We ran rVV10 on an atomically thin sheet of RuAg2Br6 [R-3] (2-layer) and found that its work function Φ is 6.20 eV.
We ran HSEsol on La4GeSb (001) [P21/m] (8.6 Å thick film) and found that its work function Φ is 3.57 eV.
We ran rev-vdW-DF2 on an atomically thin sheet of BiTi [P4/nmm] (1 monolayer) (remark: doubtful) and found that its work function Φ is 4.50 eV.
We ran PBEsol on GaRuHf (10-10) [P-62m] (12.1 Å thick film) and found that its work function Φ is 4.34 eV.
When a film with its surfaces parallel to the (110) planes of Cr3V5 (thickness ~8 Å, Fe replacing the outermost Cr atoms) is calculated with LDA, the work function Φ is 4.34 eV.
We ran HSEsol on AgSO4 (100) [I-4] (11.7 Å thick film) and found that its work function Φ is 7.97 eV.
When Zn7Mg2Sr3 (100) [C2/m] (9.3 Å thick film) is calculated with HSE06, the work function Φ is 3.02 eV.
We ran optB88-vdW on the (11-20) surface of LuCuSi [P63/mmc] (6.1 Å film) and found that its work function Φ is 4.44 eV.
We ran HSE06 on the (110) surface of Pd8Cu [I4/mmm] (5.8 Å film) and found that its work function Φ is 5.08 eV.
We ran r2SCAN on the (101) surface of Ru2Al3 [I4/mmm] (9.0 Å film) and found that its work function Φ is 3.89 eV.
When VZr2Si2 (100) [P4/mbm] (6.6 Å thick film) is calculated with SOGGA, the work function Φ is 3.73 eV.
We ran PBEsol on a film with its surfaces parallel to the (10-10) planes of CuMg5 (~9 Å thick ({11-20} of the parent hexagonal lattice), outermost Mg replaced by Ag) and found that its work function Φ is 4.30 eV.